Computed values

Within r²SCAN, Ni5PtO8 in P4332 is found to have a crystallographic density D_x of 7.23 g/cc and a crystal binding energy relative to isolated atoms of 4.72 eV atom⁻¹.

Zr₁₀Pb₃B₁₆ in P3m1 was studied in r²SCAN, where its crystallographic density D_x equals 7.64 g/cc, its ΔE vs. competing phases equals 35 meV per atom, its crystal binding energy relative to isolated atoms equals 6.57 eV atom⁻¹ and its density of states at the Fermi energy equals 0.20 per eV per atom.